GGA-PBEsol gives Al2NP (P3m1) (remark: doubtful) an elastic constant C44 of 48.47 GPa, a Poisson's ratio (Hill average) of 0.299 and a Vickers hardness (empirical estimate) of 8.211 GPa.